Calculated properties

Compound; Space group; System; Method; Computed band gap [eV]; measured
ZnCaBr₂; R3̄m, rhombohedral; -; GW (G₀W₀@HSE06); 4.51; -
Rb2KIrF6; Fm-3m; -; PBEsol; 2.44; -
WTiB; Cmcm, orthorhombic; -; HSE06; 0.00; -
CsHO; Cmc2₁, orthorhombic; -; evGW0@r2SCAN; 6.50; -
ZnSiN₂; I4̄2d, tetragonal; at 2.5 GPa; evGW0@PBEsol; 4.77; -
Ti₂N₂O; C2/m, monoclinic; -; r2SCAN+rVV10; 0.82; -
Be₃CdS₃Se; Pmm2, orthorhombic; -; TASK; 3.89; -
4H-ZnS; -; (0001) biaxial strain, ε_∥ = +3.6%, ε_⊥ = 0; MN15; 4.52; unstrained ZnS (4H, P63mc): band gap = 3.85 eV